compound & space group & system & method & remark & result \\
\hline
intermetallic TiPt2Al & P4/mmm, no. 123 & - & DFT-HSE06 & doubtful: differences from other cells or methods may come from unequal k-meshes, smearings or other settings & isotropic shear modulus μ (Hill approximation) 88.48 GPa; Hill-averaged Young's modulus 233.1 GPa; single-crystal elastic constant C11 325.9 GPa; single-crystal elastic constant C12 127.6 GPa; single-crystal elastic constant C13 176.1 GPa; single-crystal elastic constant C33 301.3 GPa \\
ZnPo & F-43m & - & DFT-r2SCAN & - & isotropic shear modulus μ (Hill approximation) 19.79 GPa; Hill-averaged Young's modulus 51.35 GPa; single-crystal elastic constant C11 59.26 GPa; single-crystal elastic constant C12 33.77 GPa; single-crystal elastic constant C44 26.58 GPa; ν_H 0.297 \\
magnesium lead sulfide (Mg3Pb4S7) & R-3m, no. 166 & - & PET-MAD-S 1.6 (machine-learned potential) & - & isotropic shear modulus μ (Hill approximation) 35.21 GPa; Hill-averaged Young's modulus 89.21 GPa; single-crystal elastic constant C11 98.29 GPa; single-crystal elastic constant C12 39.70 GPa; single-crystal elastic constant C13 45.76 GPa; single-crystal elastic constant C33 118.3 GPa \\
intermetallic Sc5Rh4Cu & P4/mmm, no. 123 & - & SevenNet-0 (machine-learned potential) & - & isotropic shear modulus μ (Hill approximation) 21.08 GPa; Hill-averaged Young's modulus 60.19 GPa; single-crystal elastic constant C11 163.8 GPa; single-crystal elastic constant C12 127.6 GPa; single-crystal elastic constant C13 125.9 GPa; single-crystal elastic constant C33 159.6 GPa \\
lead tin zinc selenide (PbSnZnSe3) & P2_1/m, no. 11 & - & SevenNet-0 (machine-learned potential) & - & isotropic shear modulus μ (Hill approximation) 7.11 GPa; Hill-averaged Young's modulus 19.19 GPa; ν_H 0.350; polycrystalline P-wave velocity 2.288 km s⁻¹; transverse sound velocity v_t of the polycrystalline aggregate 1.101 km s⁻¹; Debye temperature from elastic constants 119.1 K \\
Hg3Se3Te4Zn4 & R3m, no. 160 & - & Stillinger-Weber (force field) & - & isotropic shear modulus μ (Hill approximation) 18.35 GPa; Hill-averaged Young's modulus 49.47 GPa; single-crystal elastic constant C11 77.71 GPa; single-crystal elastic constant C12 41.61 GPa; single-crystal elastic constant C13 40.59 GPa; single-crystal elastic constant C33 87.26 GPa \\
intermetallic ZrAgAl & Imma, no. 74 & - & PET-MAD-S 1.6 (machine-learned potential) & - & isotropic shear modulus μ (Hill approximation) 67.28 GPa; Hill-averaged Young's modulus 167.5 GPa; ν_H 0.245; polycrystalline P-wave velocity 5.360 km s⁻¹; transverse sound velocity v_t of the polycrystalline aggregate 3.114 km s⁻¹; Debye temperature from elastic constants 392.3 K \\
intermetallic FePd8 & I4/mmm, no. 139 & - & SevenNet-0 (machine-learned potential) & - & isotropic shear modulus μ (Hill approximation) 42.81 GPa; Hill-averaged Young's modulus 117.8 GPa; single-crystal elastic constant C11 226.6 GPa; single-crystal elastic constant C12 93.81 GPa; single-crystal elastic constant C13 147.3 GPa; single-crystal elastic constant C33 188.5 GPa \\
intermetallic ScAg2Zn & Fm-3m, no. 225 & - & PET-MAD-S 1.6 (machine-learned potential) & - & isotropic shear modulus μ (Hill approximation) 19.85 GPa; Hill-averaged Young's modulus 55.49 GPa; single-crystal elastic constant C11 97.83 GPa; single-crystal elastic constant C12 86.94 GPa; single-crystal elastic constant C44 43.43 GPa; ν_H 0.398 \\
intermetallic MnFe4Ni3 & C2, no. 5 & - & PET-OMat-S (machine-learned potential) & - & isotropic shear modulus μ (Hill approximation) 76.80 GPa; Hill-averaged Young's modulus 159.9 GPa; ν_H 0.041; polycrystalline P-wave velocity 4.330 km s⁻¹; transverse sound velocity v_t of the polycrystalline aggregate 2.995 km s⁻¹; Debye temperature from elastic constants 435.9 K \\
PdSnBiSb & Pm & - & MACE-MPA-0 (machine-learned potential) & doubtful: it relaxed to a cell whose proportions differ from the given one's by over 8% & isotropic shear modulus μ (Hill approximation) 6.29 GPa; Hill-averaged Young's modulus 18.07 GPa; ν_H 0.438; polycrystalline P-wave velocity 2.823 km s⁻¹; transverse sound velocity v_t of the polycrystalline aggregate 0.941 km s⁻¹; Debye temperature from elastic constants 99.88 K \\
intermetallic Ca2Ag2PbSn3 & Cm, no. 8 & at 0.5 GPa & SevenNet-l3i5 (machine-learned potential) & - & isotropic shear modulus μ (Hill approximation) 9.49 GPa; Hill-averaged Young's modulus 26.72 GPa; ν_H 0.408; polycrystalline P-wave velocity 2.983 km s⁻¹; transverse sound velocity v_t of the polycrystalline aggregate 1.178 km s⁻¹; Debye temperature from elastic constants 134.0 K \\
intermetallic Fe7Pt & I4/mmm, no. 139 & - & DFT-PBEsol & - & isotropic shear modulus μ (Hill approximation) 88.78 GPa; Hill-averaged Young's modulus 231.3 GPa; single-crystal elastic constant C11 324.8 GPa; single-crystal elastic constant C12 92.86 GPa; single-crystal elastic constant C13 160.6 GPa; single-crystal elastic constant C33 280.6 GPa \\
Pb4Mg2Se5Te & P-3m1 & - & DFT-PBEsol & - & isotropic shear modulus μ (Hill approximation) 29.31 GPa; Hill-averaged Young's modulus 74.58 GPa; single-crystal elastic constant C11 88.14 GPa; single-crystal elastic constant C12 32.73 GPa; single-crystal elastic constant C13 41.22 GPa \\
scandium tantalum niobium oxide (Sc2TaNbO8) & P2, no. 3 & - & MACE-MPA-0+D3(BJ) (machine-learned potential) & - & isotropic shear modulus μ (Hill approximation) 66.79 GPa; Hill-averaged Young's modulus 176.7 GPa; ν_H 0.323; polycrystalline P-wave velocity 6.652 km s⁻¹; transverse sound velocity v_t of the polycrystalline aggregate 3.402 km s⁻¹; Debye temperature from elastic constants 498.5 K \\
intermetallic HfPd6Al & Amm2, no. 38 & - & PET-MAD-S 1.6 (machine-learned potential) & - & isotropic shear modulus μ (Hill approximation) 72.26 GPa; Hill-averaged Young's modulus 188.4 GPa; maximum phonon frequency at Γ (simulation cell) 238.1 1/cm; E − E(P4/mmm ordering) 4.914 meV per atom; ν_H 0.303; polycrystalline P-wave velocity 4.713 km s⁻¹ \\
titanium tantalum nitride (Ti2Ta2N3) & I4/mmm, no. 139 & - & PET-OMat-S (machine-learned potential) & - & isotropic shear modulus μ (Hill approximation) 157.8 GPa; Hill-averaged Young's modulus 397.8 GPa; single-crystal elastic constant C11 517.0 GPa; single-crystal elastic constant C12 131.1 GPa; single-crystal elastic constant C13 146.0 GPa; single-crystal elastic constant C33 622.2 GPa \\
Mn5Fe2Ni3 & P4/mmm & - & PET-OMat-S (machine-learned potential) & - & isotropic shear modulus μ (Hill approximation) 61.41 GPa; Hill-averaged Young's modulus 157.8 GPa; single-crystal elastic constant C11 162.5 GPa; single-crystal elastic constant C12 110.7 GPa; single-crystal elastic constant C13 95.13 GPa; single-crystal elastic constant C33 172.6 GPa \\
Cd2MnPN4 & Fmm2 & - & DFT-r2SCAN & - & isotropic shear modulus μ (Hill approximation) 66.71 GPa; Hill-averaged Young's modulus 175.5 GPa; maximum phonon frequency at Γ (simulation cell) 863.9 1/cm; maximum local spin moment 3.499 μ_B; ν_H 0.316; polycrystalline P-wave velocity 6.372 km s⁻¹ \\
Ta3Co & Cmcm & - & PET-OMat-S (machine-learned potential) & - & isotropic shear modulus μ (Hill approximation) 38.23 GPa; Hill-averaged Young's modulus 107.6 GPa; ν_H 0.407; polycrystalline P-wave velocity 3.985 km s⁻¹; transverse sound velocity v_t of the polycrystalline aggregate 1.579 km s⁻¹; Debye temperature from elastic constants 210.1 K \\
intermetallic ScCoZn & Imma, no. 74 & - & SevenNet-0 (machine-learned potential) & - & isotropic shear modulus μ (Hill approximation) 34.25 GPa; Hill-averaged Young's modulus 92.61 GPa; ν_H 0.352; polycrystalline P-wave velocity 4.916 km s⁻¹; transverse sound velocity v_t of the polycrystalline aggregate 2.349 km s⁻¹; Debye temperature from elastic constants 318.2 K \\
AgH4C2N3Se2 & P2_1/c, no. 14 & - & SevenNet-0+D3(BJ) (machine-learned potential) & - & isotropic shear modulus μ (Hill approximation) 5.02 GPa; Hill-averaged Young's modulus 13.77 GPa; ν_H 0.372 \\
Zr2PdCu3Al2 & P3m1 & - & MACE-MPA-0 (machine-learned potential) & - & isotropic shear modulus μ (Hill approximation) 58.25 GPa; Hill-averaged Young's modulus 152.1 GPa; single-crystal elastic constant C11 205.4 GPa; single-crystal elastic constant C12 98.84 GPa; single-crystal elastic constant C13 83.67 GPa; single-crystal elastic constant C33 229.9 GPa \\
ordered Ba0.25Ca0.75O & Pm-3m, no. 221 & on the lattice of SrCa3O4 & DFT-r2SCAN & - & isotropic shear modulus μ (Hill approximation) 69.82 GPa; Hill-averaged Young's modulus 179.9 GPa; single-crystal elastic constant C12 73.99 GPa; single-crystal elastic constant C44 54.23 GPa; transverse sound velocity v_t of the polycrystalline aggregate 3.939 km s⁻¹ \\
zirconium tantalum silicide (Zr7TaSi8) & Cm, no. 8 & - & PET-OMAD-S (machine-learned potential) & - & isotropic shear modulus μ (Hill approximation) 91.90 GPa; Hill-averaged Young's modulus 226.7 GPa; ν_H 0.233; polycrystalline P-wave velocity 6.427 km s⁻¹; transverse sound velocity v_t of the polycrystalline aggregate 3.791 km s⁻¹; Debye temperature from elastic constants 486.9 K \\
intermetallic Hf2Fe7 & C2/m, no. 12 & - & PET-OMat-S (machine-learned potential) & - & isotropic shear modulus μ (Hill approximation) 54.94 GPa; Hill-averaged Young's modulus 146.5 GPa; ν_H 0.334; polycrystalline P-wave velocity 4.597 km s⁻¹; transverse sound velocity v_t of the polycrystalline aggregate 2.297 km s⁻¹; Debye temperature from elastic constants 324.2 K \\
scandium manganese copper silicide (Sc2MnCuSi4) & Amm2, no. 38 & - & SevenNet-l3i5 (machine-learned potential) & - & isotropic shear modulus μ (Hill approximation) 44.32 GPa; Hill-averaged Young's modulus 116.2 GPa; ν_H 0.311; polycrystalline P-wave velocity 5.960 km s⁻¹; transverse sound velocity v_t of the polycrystalline aggregate 3.119 km s⁻¹; Debye temperature from elastic constants 424.9 K \\
HgAsP & P3m1 & - & PET-OMat-S (machine-learned potential) & doubtful: it relaxed to a cell whose proportions differ from the given one's by over 8% & isotropic shear modulus μ (Hill approximation) 8.92 GPa; Hill-averaged Young's modulus 22.16 GPa; single-crystal elastic constant C11 73.70 GPa; single-crystal elastic constant C12 13.87 GPa; single-crystal elastic constant C13 -0.09 GPa; single-crystal elastic constant C33 10.09 GPa \\
intermetallic CuFe3Ni3 & R3m, no. 160 & - & SevenNet-0 (machine-learned potential) & - & isotropic shear modulus μ (Hill approximation) 40.65 GPa; Hill-averaged Young's modulus 111.9 GPa; single-crystal elastic constant C11 230.6 GPa; single-crystal elastic constant C12 105.3 GPa; single-crystal elastic constant C13 88.10 GPa; single-crystal elastic constant C33 345.7 GPa \\
barium zirconium lead oxide (Ba2ZrPbO6) & P4/mmm, no. 123 & - & DFT-PBEsol & - & isotropic shear modulus μ (Hill approximation) 81.98 GPa; Hill-averaged Young's modulus 206.2 GPa; single-crystal elastic constant C11 276.8 GPa; single-crystal elastic constant C12 74.24 GPa; single-crystal elastic constant C13 75.11 GPa \\
intermetallic TiCoGa2 & Cmcm, no. 63 & on the lattice of ZrCoGa2 & PET-OMat-S (machine-learned potential) & - & isotropic shear modulus μ (Hill approximation) 36.25 GPa; Hill-averaged Young's modulus 95.49 GPa; ν_H 0.317; polycrystalline P-wave velocity 4.537 km s⁻¹; transverse sound velocity v_t of the polycrystalline aggregate 2.349 km s⁻¹; Debye temperature from elastic constants 313.6 K \\
intermetallic PtCdIn & P4/nmm, no. 129 & - & PET-OMat-S (machine-learned potential) & - & isotropic shear modulus μ (Hill approximation) 14.28 GPa; Hill-averaged Young's modulus 40.51 GPa; single-crystal elastic constant C11 104.6 GPa; single-crystal elastic constant C12 73.55 GPa; single-crystal elastic constant C13 72.16 GPa; single-crystal elastic constant C33 103.8 GPa \\